First-principles data

Task: estimate the r2SCAN molecular dynamics result for the recoil ejection of GaF2 from the surface of reconstructed OH-terminated amorphous InGaZnO4 surface with 6.9 HF/nm² added (individual trajectory after a 11.92 eV surface-normal kick toward the vacuum on GaF2 as a whole, linked to the slab by 2 Ga–O bonds, its Ga located 1.08 Å below the uppermost atom, 1.16 nm² cell at 0 K) (remark: a learned potential made the glass).
Answer: GaF2 restoring force (t = 11.8 fs) 4.76 eV/Å, GaF2 restoring force (t = 23.8 fs) 5.28 eV/Å, GaF2 restoring force (t = 38.8 fs) 4.85 eV/Å, GaF2 restoring force (t = 56.8 fs) 3.96 eV/Å, GaF2 restoring force (t = 82.3 fs) 1.95 eV/Å and GaF2 restoring force (t = 113.8 fs) 0.57 eV/Å